Simulation summary

With PBE+D3(BJ), we obtain for trigonal CdHgS<sub>2</sub> in P3m1, trigonal a lowest optical phonon frequency at Γ (imaginary shown as negative) of 26.78 cm⁻¹.